{"compound": "iPrOH adsorbed on bare α-Al2O3(0001)", "system": "coverage 0.73 per nm², intact", "method": "r2SCAN+rVV10", "E_def,surf [eV]": 0.31, "energy cost of distorting the adsorbate from its free geometry to its adsorbed geometry [eV]": 0.06, "ΔE_int of the deformed adsorbate and slab [eV]": -2.20, "E_ads,nl (nonlocal dispersion part of the adsorption energy) [eV]": -0.29}
{"compound": "SF4 adsorbed on α-cristobalite SiO2(101) with 4.9 single silanols per nm²", "system": "coverage 0.61 per nm², intact", "method": "r2SCAN+rVV10", "E_def,surf [eV]": 0.20, "energy cost of distorting the adsorbate from its free geometry to its adsorbed geometry [eV]": 0.15, "ΔE_int of the deformed adsorbate and slab [eV]": -0.90, "E_ads,nl (nonlocal dispersion part of the adsorption energy) [eV]": -0.19, "ΔZPE of adsorption [eV]": 0.02, "ω_max of the adsorbate (harmonic) [cm⁻¹]": 867}
{"compound": "Ta(NMe2)5 adsorbed on Ru(0001), with a quarter layer of O in hcp hollows (2×2)", "system": "coverage 0.99 per nm², intact", "method": "r2SCAN+rVV10", "E_def,surf [eV]": 0.03, "energy cost of distorting the adsorbate from its free geometry to its adsorbed geometry [eV]": 0.32, "ΔE_int of the deformed adsorbate and slab [eV]": -2.34, "E_ads,nl (nonlocal dispersion part of the adsorption energy) [eV]": -1.21}
{"compound": "Sn(NMe2)4 adsorbed on Si(111), with one CH3 on each top Si atom", "system": "adsorbed as the whole molecule, 0.87 per square nanometre", "method": "r2SCAN+rVV10", "E_def,surf [eV]": 0.00, "energy cost of distorting the adsorbate from its free geometry to its adsorbed geometry [eV]": 0.02, "ΔE_int of the deformed adsorbate and slab [eV]": -0.55, "E_ads,nl (nonlocal dispersion part of the adsorption energy) [eV]": -0.42}
{"compound": "CH3/fluorinated m-HfO2(-111) (18.3 F nm⁻²)", "system": "adsorbed as the whole molecule, 0.76 per square nanometre", "method": "r2SCAN+rVV10", "remark": "the surface is metastable, as it has a lower form", "E_def,surf [eV]": 0.10, "energy cost of distorting the adsorbate from its free geometry to its adsorbed geometry [eV]": 0.02, "ΔE_int of the deformed adsorbate and slab [eV]": -0.44, "E_ads,nl (nonlocal dispersion part of the adsorption energy) [eV]": -0.16, "ΔZPE of adsorption [eV]": 0.09, "ω_max of the adsorbate (harmonic) [cm⁻¹]": 3294}